{"formula": "Fe5Co6Ge", "sg": "Immm, No. 71", "case": "neutral V_{Fe} center (site 1 of 3), 24-atom cell, from the pure elements", "xc": "PBEsol", "formation enthalpy [eV]": 1.55}
{"formula": "TaIrCoAl", "sg": "R3m", "case": "Ge substituting for Al, 1 in 8", "xc": "PBEsol", "substitution energy [eV]": 1.57}
{"formula": "NaHCN2", "sg": "Pbcm, No. 57", "case": "Ga_{C} center, 1 in 8", "xc": "PBEsol", "substitution energy [eV]": 3.74}
{"formula": "InGa3Se3S", "case": "ultrathin sheet", "xc": "r2SCAN", "unit-cell edge length a [Å]": 3.784, "cell parameter along the b axis [Å]": 6.565, "distance between the outermost atomic planes [Å]": 5.076}
{"formula": "Lu5Ga3O", "sg": "Fmmm", "case": "neutral Ga vacancy (14-fold site), 36-atom cell", "xc": "rev-vdW-DF2", "DOS near EF (about ±0.4 eV) [states/eV per atom]": 0.668}
{"formula": "NbMo (110) surface", "sg": "Pm-3m, No. 221", "case": "9.0 Å film", "xc": "PBEsol", "DOS near EF (about ±0.2 eV) [states/eV per atom]": 0.870}
{"formula": "Nb2RhAl3", "sg": "P6_3/mmc, No. 194", "case": "neutral Nb_{Rh} center, 36-atom cell, from the pure elements", "xc": "r2SCAN+SOC", "formation enthalpy [eV]": 2.91}
{"formula": "ZnSi2O5", "sg": "Cmcm", "xc": "MACE-MPA-0+D3(BJ) (machine-learned potential)", "remark": "without LO-TO splitting", "highest-frequency Γ mode without LO–TO splitting [1/cm]": 902}
{"formula": "Ba8Pd3P", "sg": "R-3m, No. 166", "case": "neutral P_{Pd} center, 24-atom cell", "xc": "r2SCAN", "DOS near EF (about ±0.4 eV) [states/eV per atom]": 0.738}
{"formula": "MgPb2SnSe4 (010) surface", "sg": "C2/m, No. 12", "case": "10.4 Å film", "xc": "WC", "E_vac − E_CBM [eV]": 4.16}
{"formula": "Cd2ZnS2Se", "sg": "Cm, No. 8", "case": "Au_{Zn} center, 1 in 5", "xc": "LDA", "remark": "doubtful", "total spin moment ms of the cell [μB]": 0.486, "maximum spin magnetic moment on a single atom [μB]": 0.114}
{"formula": "Mg2Al2Se5", "sg": "P-3m1", "case": "Zn substituting for Al, 1 in 8", "xc": "rev-vdW-DF2", "substitution energy [eV]": 1.13}
{"formula": "FrHPo", "sg": "Amm2, No. 38", "case": "S_{Po} center, 1 in 12", "xc": "r2SCAN", "unit-cell edge length a [Å]": 6.516, "cell parameter along the b axis [Å]": 6.363, "unit-cell edge length c [Å]": 11.12, "mean dopant–neighbour distance over the 4 closest atoms [Å]": 3.323, "per-atom volume change ΔV/V0 [%]": -2.830}
{"formula": "Zr2S3 (010) surface", "sg": "C2/m, No. 12", "case": "21.4 Å film", "xc": "r2SCAN", "work function [eV]": 4.10}
{"formula": "La2AgP2O (110) surface", "sg": "C2/m, No. 12", "case": "4.0 Å film", "xc": "HISS+SOC", "calculated minimum direct band gap [eV]": 1.293}
{"formula": "Sc3PtNi2", "sg": "P4/mmm", "case": "(101) surface, 12.0 Å film", "xc": "r2SCAN", "calculated band gap [eV]": 0.00}
{"formula": "Sr4SnP", "sg": "P4/mmm", "case": "(101) surface, 8.7 Å film", "xc": "HSE12", "remark": "doubtful: it includes the strain energy of another functional's geometry", "surface energy σ [J m⁻²]": 0.41}
{"formula": "AgCl", "sg": "R3m", "case": "(11-20) surface, 8.4 Å film", "measured": "AgCl (Fm-3m): ionisation energy 6 eV (photoemission threshold)", "xc": "WC", "ionization potential [eV]": 6.57}
{"formula": "Hf2ZrC2N (10-10) surface", "sg": "P-3m1, No. 164", "case": "8.4 Å film", "xc": "PBEsol", "surface energy σ [J m⁻²]": 4.07}
{"formula": "TlScO2", "sg": "Ima2, No. 46", "xc": "HSE06", "volume [Å³ per atom]": 18.3}
{"formula": "Ca2Pd3Zn", "sg": "R-3m, No. 166", "case": "neutral V_{Ca} center, 24-atom cell, from the pure elements", "xc": "LDA", "remark": "doubtful: it includes the strain energy of another functional's geometry", "formation enthalpy [eV]": 2.13}
{"formula": "Hg2ZnSTe2 (11-20) surface", "sg": "P3m1, No. 156", "case": "4.4 Å film", "xc": "PBEsol", "surface energy σ [J m⁻²]": 0.17}
{"formula": "Pt2CuAl", "sg": "P4/mmm", "case": "Sn substituting for Al, 1 in 8", "xc": "PET-OMAD-S (machine-learned potential)", "substitution energy [eV]": 1.60}
{"formula": "Ga3SiCP3", "sg": "Pm, No. 6", "xc": "GLLB-SC", "directionally averaged hole effective mass (harmonic mean) [mₑ]": 0.346}
{"formula": "Ti5Ru3", "sg": "P4/mmm, No. 123", "xc": "PBEsol", "second-order elastic constant C33 [GPa]": 311.9, "second-order elastic constant C44 [GPa]": 88.05, "ν_VRH": 0.283, "polycrystalline longitudinal sound velocity [km s⁻¹]": 6.453, "transverse elastic wave velocity in the polycrystal [km s⁻¹]": 3.547, "ΘD (elastic) [K]": 481.7}
{"formula": "CsNaMg2Sb2", "sg": "P4mm, No. 99", "case": "Bi_{Sb} center (site 2 of 2), 1 in 8", "xc": "PBEsol", "substitution energy [eV]": 0.31}
{"formula": "Tl3NbO4", "sg": "Imm2, No. 44", "case": "Hg_{Tl} center (3-fold site), 1 in 12", "xc": "r2SCAN", "unit-cell edge length a [Å]": 6.175, "cell parameter along the b axis [Å]": 8.412, "unit-cell edge length c [Å]": 6.535, "mean dopant–neighbour distance over the 3 closest atoms [Å]": 2.505, "per-atom volume change ΔV/V0 [%]": -0.934}
{"formula": "HfFeIr2CoNiGa2", "sg": "I212121", "xc": "r2SCAN", "magnetization M [Bohr magnetons per atom]": 0.51}
{"formula": "ZrTi3Si2", "sg": "Fmm2, No. 42", "xc": "PBEsol", "volume [Å³ per atom]": 16.1}
{"formula": "La5GeSi2", "sg": "Fmmm, No. 69", "case": "neutral V_{La} center (14-fold site), 32-atom cell", "xc": "r2SCAN", "mean outward displacement of first-shell atoms from the defect site [Å]": -0.035, "maximum atomic displacement in the host lattice [Å]": 0.190}
{"formula": "Cs2AgVS4", "sg": "Fddd, No. 70", "case": "W_{V} center, 1 in 4", "xc": "DSH", "calculated energy gap between occupied and unoccupied states [eV]": 2.546, "total spin moment ms of the cell [μB]": 1, "maximum spin magnetic moment on a single atom [μB]": 1.007}
{"formula": "Na2PdH6", "sg": "Fm-3m, No. 225", "xc": "PET-OMat-S (machine-learned potential)", "polycrystalline longitudinal sound velocity [km s⁻¹]": 3.895, "transverse elastic wave velocity in the polycrystal [km s⁻¹]": 2.276, "ΘD (elastic) [K]": 338.6}